First-principles data

At the HSE12s level, Ga<sub>7</sub>Al<sub>3</sub> [#12] shows a D(E) averaged from about 0.2 eV below to about 0.2 eV above E<sub>F</sub> of 0.330 states/eV per atom.

At the r²SCAN level, the (10-10) surface of Hf3Ir3GaGe2 [P-62m] (22.5 Å film) shows a D(E) averaged from about 0.2 eV below to about 0.2 eV above E<sub>F</sub> of 0.409 states/eV per atom.